Simulation summary

bare (0001) face of ruthenium, reaction MoO2(acac)2 → MoO2(acac)* + acac* (MoO2(acac)2 = bis(acetylacetonato)dioxomolybdenum), 1.57 nm² cell by r2SCAN+rVV10 (remark: an unconfirmed saddle) → lower bound on the imaginary frequency along the reaction coordinate at the transition state 121 1/cm
amorphous WO3 with 4.1 OH per nm² (a model of tungsten's native oxide), reaction Mo(cht)(CO)3 → C10H7MoO3* + H* (by C-H scission; Mo(cht)(CO)3 = tricarbonyl(cycloheptatriene)molybdenum), 1.46 nm² cell by r2SCAN+rVV10 (remark: an unconfirmed saddle; one patch of a glass that a learned potential made) → lower bound on the imaginary frequency along the reaction coordinate at the transition state 1252 1/cm
bare W(110), reaction C4H7O* + H2O → C4H8O + OH* at a full inhibitor layer of butanoic acid (bound by nPrCOOH → C4H7O* + O* + ½ H2; 4.0 per nm²), 1.48 nm² cell by r2SCAN+rVV10 → lower bound on the imaginary frequency along the reaction coordinate at the transition state 924 1/cm, zero-point correction to the activation energy measured from the separated reactants -0.01 eV
NH-terminated TiN(111) (a full NH monolayer on the sites of the next N layer), reaction MoF6 → MoF5* + F*, 0.93 nm² cell by r2SCAN+rVV10 (remark: a structure isn't fully relaxed) → lower bound on the imaginary frequency along the reaction coordinate at the transition state 37 1/cm, zero-point correction to the activation energy measured from the separated reactants 0.05 eV
Si0.5Ge0.5(100) whose mixed Si-Ge dimers bear OH on Si and H on Ge, on alternating sides of the row, reaction Ge-H* + MoCl5 → Ge-MoCl4* + HCl, 1.22 nm² cell by r2SCAN+rVV10 (remark: an unconfirmed saddle; one random arrangement of the alloy) → lower bound on the imaginary frequency along the reaction coordinate at the transition state 111 1/cm
bare (111) face of platinum, reaction Ru(acac)3 → C15H20O6Ru* + H* (by C-H scission; Ru(acac)3 = tris(acetylacetonato)ruthenium), 1.67 nm² cell by r2SCAN+rVV10 → lower bound on the imaginary frequency along the reaction coordinate at the transition state 847 1/cm, zero-point correction to the activation energy measured from the separated reactants -0.18 eV